Calculated properties

| Compound | System | Functional | Remark | Molecular adsorption energy (negative if bound) [eV] |
|---|---|---|---|---|
| bare W(110) | MoO2Cl2 adsorbed on a full inhibitor layer of aniline (bound by aniline → C6H6N* + ½ H2; 2.7 per nm²), 1.48 nm² cell | optB88-vdW//r2SCAN+rVV10 | not checked against measurements | -2.46 |
| OH-terminated a-WO3 (4.1 OH/nm²) as a model for tungsten native oxide | MoCl5 adsorbed on a full inhibitor layer of ethanol (bound by EtOH + OH* → C2H5O* + H2O; 3.4 per nm²), surface cell area 1.46 nm² | optB88-vdW//r2SCAN+rVV10 | not checked against measurements; one patch of a glass that a learned potential made | -1.14 |
| wurtzite CoO(0001) with 5.7 bridging OH per nm² (a model of cobalt's native oxide), carrying the product of O-H* + Mo(NMe2)4 → O-Mo(NMe2)3* + HNMe2 | H2 adsorbed, surface cell area 1.40 nm² | optB88-vdW//r2SCAN+rVV10 | not checked against measurements; the precursor's own reaction is doubtful; the reference surface relaxed to a lower form; this method nearly closes the oxide's gap | -0.12 |
| clean Mo(110) | MoCl5 adsorbed on a full inhibitor layer of thiophene (bound by thiophene → C4H4S*; 2.6 per nm²), surface cell area 1.54 nm² | r2SCAN+rVV10 | not checked against measurements | -2.58 |
| TiN(100) (clean surface) | MoCl5 adsorbed on a full inhibitor layer of benzaldehyde (bound by benzaldehyde → benzaldehyde*; 2.2 per nm²), surface cell area 1.78 nm² | rev-vdW-DF2//r2SCAN+rVV10 | not checked against measurements | -3.56 |
| clean Rh(111) | MoO2Cl2 adsorbed on a full inhibitor layer of (dimethylamino)trimethylsilane (bound by SiMe3(NMe2) → SiC5H14N* + ½ H2; 2.0 per nm²), less one molecule per cell,, surface cell area 0.99 nm² | rev-vdW-DF2//r2SCAN+rVV10 | not checked against measurements; its electronic state is in doubt; r2SCAN+rVV10's magnetism here may be an artefact | -2.31 |
| amorphous MoO3 surface bearing 4.1 OH groups per square nanometer, a model of the native oxide on Mo metal | MoCl5 adsorbed on a full inhibitor layer of butylphosphonic acid (bound by BuPO3H2 + OH* → PC4H10O3* + H2O; 3.4 per nm²), surface cell area 1.46 nm² | HSE06-D3(BJ)//r2SCAN+rVV10 | not checked against measurements; includes a rearrangement of the surface; one patch of a glass that a learned potential made | -1.02 |
| (0001)-oriented hexagonal La2O3 with a hydroxyl-terminated surface carrying 10.0 OH sites per nm² | tricarbonyl(2,3-dimethylbutadiene)ruthenium adsorbed, surface cell area 1.20 nm² | r2SCAN+rVV10 | not checked against measurements; the slab has a lower form; the surface has many forms, and lower ones may exist | -0.84 |
| disordered RuO2 layer on Ru(0001), with 3.8 OH per nm² (a model of ruthenium's native oxide) | bis(ethylcyclopentadienyl)ruthenium adsorbed on a full inhibitor layer of acetylacetone (enol) (bound by Hacac + OH* → C5H7O2* + H2O; 2.5 per nm²), 1.57 nm² cell | r2SCAN+rVV10 | not checked against measurements; one patch of a glass that a learned potential made | -1.37 |
| amorphous HfO2 bearing 6.7 fluorine atoms per square nanometer | methoxo(methyl)bis(methylcyclopentadienyl)hafnium adsorbed, surface cell area 1.19 nm² | r2SCAN+rVV10 | not checked against measurements; one patch of a glass that a learned potential made; the slab has a lower form | -2.00 |
| bare β-Mo2N(001) | (dimethylamino)trimethylsilane adsorbed, surface cell area 1.44 nm² | optB88-vdW//r2SCAN+rVV10 | not checked against measurements; its electronic state is in doubt; r2SCAN+rVV10's magnetism here may be an artefact; the slab has a lower form | -1.44 |
| clean Ru(0001) | bis(ethylcyclopentadienyl)ruthenium adsorbed on a full inhibitor layer of benzenethiol (bound by PhSH → C6H5S* + ½ H2; 1.9 per nm²), surface cell area 1.57 nm² | optB88-vdW//r2SCAN+rVV10 | not checked against measurements | -0.92 |
| clean Co(0001) | bis(acetylacetonato)dicarbonylruthenium adsorbed, surface cell area 1.47 nm² | r2SCAN+rVV10 | crowded by its periodic images; the adsorbed molecule has a nearly broken bond | -2.32 |
| silicon (100)-(2×1) surface in which every dimer carries one OH group and one hydrogen atom (OH always on the same side of the row) | tetrakis(dimethylamido)hafnium adsorbed on a full inhibitor layer of (dimethylamino)trimethylsilane (bound by SiMe3(NMe2) + H* → SiC3H9* + C2H7N; 3.4 per nm²), less one molecule per cell,, surface cell area 1.18 nm² | rev-vdW-DF2//r2SCAN+rVV10 | not checked against measurements | -0.78 |
| amorphous Al2O3 film surface with an areal OH density of 7.2/nm² | MoO2Cl2 adsorbed on a full inhibitor layer of butanoic acid (bound by nPrCOOH + OH* → C4H7O2* + H2O; 4.5 per nm²), less one molecule per cell,, surface cell area 1.11 nm² | r2SCAN+rVV10 | not checked against measurements; one patch of a glass that a learned potential made; the reference layer relaxed to a lower form; the slab has a lower form | -1.17 |
| amorphous SiO2 with 4.1 Si-CH3 groups/nm² | (1-ethyl-1,4-cyclohexadiene)(ethylbenzene)ruthenium adsorbed, surface cell area 1.45 nm² | ωB97M-V//r2SCAN+rVV10 | not checked against measurements; one patch of a glass that a learned potential made; the slab may have a lower form | -0.85 |
| clean Cu(111) | HfCl4 adsorbed on a full inhibitor layer of isopropanol (bound by iPrOH → C3H7O* + ½ H2; 3.4 per nm²), less one molecule per cell,, surface cell area 1.48 nm² | r2SCAN+rVV10 | not checked against measurements | -1.08 |
| hydroxylated monoclinic ZrO2(-111), with 4.5 bridging OH per nm² | (benzene)(1,3-cyclohexadiene)ruthenium adsorbed, 1.33 nm² cell | optB88-vdW//r2SCAN+rVV10 | not checked against measurements | -1.03 |
| bare (001) face of TiSi2 in the C54 structure (Strukturbericht notation) | bis(ethylbenzene)molybdenum adsorbed, surface cell area 1.57 nm² | rev-vdW-DF2//r2SCAN+rVV10 | not checked against measurements; a structure isn't fully relaxed; the adsorbed molecule has a nearly broken bond; the slab has a lower form | -2.62 |
| amorphous TiO2 film surface with an areal OH density of 4.1/nm² | tetrakis(dimethylamido)titanium adsorbed on a full inhibitor layer of acetylacetone (enol) (bound by Hacac + OH* → C5H7O2* + H2O; 2.0 per nm²), surface cell area 1.46 nm² | HSE06-D3(BJ)//r2SCAN+rVV10 | not checked against measurements; one patch of a glass that a learned potential made | -1.20 |
| amorphous Si3N4 with 4.3 NH2 and 4.3 NH per nm², carrying the product of Mo(MeCp)(CO)2(NO) → Mo(MeCp)(CO)(NO)* + CO | H2 adsorbed, 1.16 nm² cell | HSE06-D3(BJ)//r2SCAN+rVV10 | not checked against measurements; one patch of a glass that a learned potential made; the reference surface relaxed to a lower form; the slab has a lower form | -0.11 |
| clean Pt(111) | tetrakis(dimethylamido)hafnium adsorbed on a full inhibitor layer of pyridine (bound by pyridine → C5H4N* + ½ H2; 4.2 per nm²), less one molecule per cell,, surface cell area 1.67 nm² | optB88-vdW//r2SCAN+rVV10 | not checked against measurements | -1.07 |